First-principles data

PBE predicts that HfSnS2Se2 [Pm] (remark: doubtful: it includes the strain energy of another functional's geometry) has an E_form of -0.85 eV per atom. PET-OMat-S (machine-learned potential) gives GaAlN2 [Pmn21] an E_form of -0.99 eV per atom. PBEsol predicts that D022 tantalum trialuminide has an E_form of -0.32 eV per atom. In the lab, it shows a formation enthalpy of -95.3 kJ/mol (298 K, Knudsen effusion mass spectrometry). LDA predicts that a two-dimensional crystal of monoclinic W2SeTe3 [C2/m] (1 layer) (remark: doubtful: it includes the strain energy of another functional's geometry) has an E_form of -0.04 eV per atom. PET-OMAD-S (machine-learned potential) predicts that trigonal Zn3HgS4 [P3m1] has an E_form of -0.64 eV per atom. SevenNet-l3i5 (machine-learned potential) gives orthorhombic Ni2Pd3VGe3 [Amm2] (remark: doubtful: it relaxed to a cell whose proportions differ from the given one's by over 8%) an E_form of -0.38 eV per atom. AM05 gives trigonal Ga3InAl2N6 [P31m] (remark: doubtful: it includes the strain energy of another functional's geometry) an E_form of -0.83 eV per atom. LDA gives tetragonal CdHf2 [I4/mmm] (remark: doubtful: it includes the strain energy of another functional's geometry) an E_form of -0.08 eV per atom.